Computed values

When N/Al(100) with 3.1 N atoms nm⁻² adsorbed on the originally clean surface (1.27 nm² cell) is calculated with r²SCAN+rVV10 (remark: a rebuilt layer, which a real surface needn't reach; from a provisional projection), the mean nitrogen–aluminum ICOHP for added nitrogen that is 4-fold coordinated by aluminum and sits over 0.6 Å below at least one of those atoms is -5.12 eV and the mean nitrogen–aluminum bond order from ICOBI for added nitrogen that is 4-fold coordinated by aluminum and sits over 0.6 Å below at least one of those atoms is 0.59.